With rev-vdW-DF2, we obtain for ZrSSe over ZrS2 (Se, Zr and S planes from the bottom up) at the AbC AbC/AbC BcA midpoint stacking (atomic planes listed from the bottom, A/B/C for anions, layers strained to share one in-plane unit cell) (remark: not checked against measurements; sensitive to the choice of valence shells) a total energy relative to the AbC AbC-stacked bilayer of 30.18 meV per unit cell and a perpendicular distance between facing atomic planes of neighbouring layers of 3.115 angstrom.
With r2SCAN+rVV10, we obtain for a parallel bilayer of CdI2-type ZnBr2 on SnSe2 in AbC CaB stacking (atomic planes listed from the bottom, A/B/C for anions, layers strained to share one in-plane unit cell) (remark: not checked against measurements) a total energy relative to the AbC AbC-stacked bilayer of 62.02 meV per unit cell, a perpendicular distance between facing atomic planes of neighbouring layers of 3.886 angstrom and an electrostatic potential step Δφ across the slab (vacuum above minus below) of 43.4 mV.
With HSE06-D3(BJ) on r2SCAN+rVV10 geometries, we obtain for a parallel bilayer of CdCl2 midway between AbC AbC and AbC BcA stacking (bottom-up stacking notation, uppercase anions) (remark: not checked against measurements; sensitive to the layer spacing, which this method didn't relax) a total energy relative to the AbC AbC-stacked bilayer of 14.82 meV per unit cell.
With optB86b-vdW, we obtain for a HfSSe/HfSe2 van der Waals bilayer in AbC BcA stacking, upper HfSSe layer with S facing HfSe2, Se facing vacuum and Hf in between (atomic planes listed from the bottom, A/B/C for anions, layers strained to share one in-plane unit cell) (remark: not checked against measurements; sensitive to the choice of valence shells) a total energy relative to the AbC AbC-stacked bilayer of 27.30 meV per unit cell and a perpendicular distance between facing atomic planes of neighbouring layers of 3.147 angstrom.